{"formula": "Li2Sr", "sg": "Fd-3m", "xc": "LDA", "density of states N(E) averaged over approximately EF ± 0.4 eV [states/eV per atom]": 0.802}
{"formula": "NbSnS2", "sg": "P63/mmc", "case": "neutral Nb vacancy, 32-atom cell", "xc": "PBE", "density of states N(E) averaged over approximately EF ± 0.4 eV [states/eV per atom]": 0.458}